Calculated properties

* F$_2$NiS$_6$ (C2/m, #12): rVV10 average volume per atom 19 Å3/atom
* Cd$_2$GeSb$_4$Si (I$\bar{4}$, #82): SOGGA average volume per atom 30 Å3/atom
* Ba4O3 (P-43m), +2.4% biaxial strain in the (111) plane: MACE-MPA-0 (machine-learned potential) average volume per atom 34 Å3/atom
* AgCuPS$_4$ (I$\bar{4}$, #82): r2SCAN average volume per atom 22 Å3/atom